Within r²SCAN, the (221) surface of Gd2Pd2In (space group P4/mbm) is found to have a specific surface energy of 1.20 J/m².